r2SCAN+U run on LiMnGe2O6 (C2/c) finished: Mn 3d PDOS per atom integrated over occupied states = 4.9, Mn 3d-band center vs. VBM (occupied states) = -3.32 eV, Ge 4s PDOS per atom integrated over occupied states = 0.5, Ge 4s-band center vs. VBM (occupied states) = -8.20 eV, Ge 4p PDOS per atom integrated over occupied states = 1.0, Ge 4p-band center vs. VBM (occupied states) = -5.03 eV
DFT (r2SCAN) run on Ir5Al (Cmmm) finished: interband ε2 at 3 eV = 22, interband ε2 at 5 eV = 8.6
DFT (r2SCAN) run on Ca3Zn3In (C2/m) finished: interband ε2 at 3 eV = 6.1, interband ε2 at 5 eV = 4.3
r2SCAN+U run on AcFe3(BO3)4 (R32) finished: VB1–VB2 splitting in the spin channel of the VBM = 0.28 eV
DFT (r2SCAN) run on Ir5In2B4 (Cm) finished: Ir 5d PDOS per atom integrated over occupied states = 7.8, iridium 5d band centre (filled states only, Fermi level at zero) = -4.37 eV, In 5s PDOS per atom integrated over occupied states = 1.0, indium 5s band centre (filled states only, Fermi level at zero) = -6.70 eV, In 5p PDOS per atom integrated over occupied states = 1.8, indium 5p band centre (filled states only, Fermi level at zero) = -5.05 eV
r2SCAN+rVV10 run on LiTl2U2S6 (C2/m) finished: ħω_p = 0.38 eV, square root of the mean-square Fermi velocity = 1.40 ×10⁵ m/s, ρλ = 525 ×10⁻¹⁶ Ω m², minimum plasma energy ħω_p = 0.01 eV, maximum Drude plasma frequency = 0.62 eV, figure of merit ρλ along the optimal transport axis = 211 ×10⁻¹⁶ Ω m²
DFT (r2SCAN) run on Ba6PtAg (P-31c) finished: net spin moment with SOC = 0.62 μB per formula unit
DFT (r2SCAN) run on SrHgSn (P63mc) finished: electric field gradient Vzz at Sr = 1.05 ×10²¹ V/m², electric field gradient asymmetry η at the strontium nucleus = 0.00, absolute value of eQV_zz/h at the strontium nucleus = 7.71 MHz, maximum strontium nuclear quadrupole resonance (NQR) frequency = 1.29 MHz, electric field gradient Vzz at Sn = -2.87 ×10²¹ V/m², electric field gradient asymmetry η at the tin nucleus = 0.00